DFT results

At the HSE06 on r2SCAN geometries level, an O atom (bonded to 3 In; 3.84 Å from the defect) at interstitial H (charge +1; as a hydroxyl; nearest metals Ga at 2.3 Å, In at 2.5 Å, Ga at 2.5 Å, Zn at 2.6 Å and Ga at 2.7 Å) in amorphous InGaZnO$_4$ cooled from the melt at 270 K/ps (remark: such values missed their lab check; a learned potential made the glass) shows a NQCC C_Q for ¹⁷O of 4.74 MHz.